First-principles data

Formula & Symmetry & Theory & Remark & Energy of mixing from TaRu3Si2 and TaPd3Si2 in the P4/mmm structure [meV/atom] \\
\hline
Ta2Pd5RuSi4 & I4/mmm & HISS & doubtful: the cell and its end members may not have kept one structure & 52.58 \\